Computed values

1. Ge(111), with one H on each top Ge atom, etch step (*Ge)GeH2Cl + HF(g) + H2O(g) → *GeH + GeH2ClF(g) + H2O(g) (HF breaking the last Ge-Ge back bond, with H2O as the proton's relay), 1.25 nm² cell: HSE06-D3(BJ)//r2SCAN+rVV10 with a ωB97M-V cluster correction (remark: r2SCAN+rVV10 missed its lab check on barriers; a barrierless path may exist) activation energy from the adsorbed state 1.63 eV, TS energy relative to isolated reactants 0.93 eV, E_a,rev (from adsorbed products) 1.34 eV
2. otherwise Cl-terminated Si(001)-(2×1), reaction Si2Cl6(g) → Si2Cl5* + Cl* (dissociative adsorption) at the two atoms of one dimer (bare Si and bare Si), 2.36 nm² surface cell: r2SCAN+rVV10 (remark: this method missed its lab check on barriers) activation energy from the adsorbed state 0.53 eV, TS energy relative to isolated reactants -0.12 eV, reverse activation barrier E_a,r 2.08 eV, overall ΔE‡ (greatest rise from any state to any that follows it) 0.53 eV
3. OH-terminated α-cristobalite SiO2(101), 4.9 single SiOH/nm², reaction O-VCl3* + H2O + H2O → O-VCl2(OH)* + HCl + H2O (co-reactant's ligand exchange; following O-H* + VCl4 → O-VCl3* + HCl; the grafted V is bonded to one O and one OH of the surface), surface cell area 1.63 nm²: r2SCAN+rVV10 (remark: this method missed its lab check on barriers) activation energy from the adsorbed state 0.86 eV, E_TS relative to separated reactants -0.76 eV, E_a,rev (from adsorbed products) 0.01 eV, overall reaction barrier, maximum energy rise from any state to a subsequent state, including product desorption 1.66 eV
4. β-Si3N4(0001) with 6.0 NH2 and 6.0 NH per nm², etch step (*N)SiF3 + H2S(g) → *NH + SiF3(SH)(g) (H2S breaking the last Si-N back bond; once the site has reacted with 2 HF; the site also has a dative bond), 1.50 nm² cell: HSE06-D3(BJ)//r2SCAN+rVV10 with a ωB97M-V cluster correction (remark: r2SCAN+rVV10 missed its lab check on barriers; other bonds change too; the reference surface relaxed to a lower form) activation energy from the adsorbed state 1.40 eV, TS energy relative to isolated reactants 1.05 eV, E_a,rev (from adsorbed products) 1.47 eV, effective barrier (largest energy rise from an earlier to a later state along the pathway, including desorption) 1.40 eV
5. adsorbate-free InAs(110), reaction NH3 → NH2* + H* (dissociative adsorption), surface cell area 1.57 nm²: HSE06-D3(BJ)//r2SCAN+rVV10 (remark: r2SCAN+rVV10 missed its lab check on barriers) activation energy from the adsorbed state 2.23 eV, E_TS relative to separated reactants 1.07 eV, reverse activation barrier E_a(rev) 0.49 eV
6. amorphous Al2O3 with 7.2 OH per nm², etch step *Al + *OH + HI(g) → *Al-I + H2O(g) (HI turning OH into H2O), 1.11 nm² cell: HSE06-D3(BJ)//r2SCAN+rVV10 (remark: not checked against measurements; a higher saddle may lie on the way; a lower path may exist; one patch of a glass that a learned potential made; other bonds change too; the saddle covers only a later part of the step; the surface is metastable, as it has a lower form) E_TS − E_IS 0.02 eV, transition state energy with respect to the separated reactants -0.84 eV
7. otherwise clean adatom-terminated Si(111)(2×2), reaction I* + H* → HI(g) (recombinative desorption) at an adatom and the nearest rest atom (Si-I and Ge-H), surface cell area 1.54 nm²: RPBE//r2SCAN+rVV10 (remark: r2SCAN+rVV10 missed its lab check on barriers; no saddle was found) activation energy 1.76 eV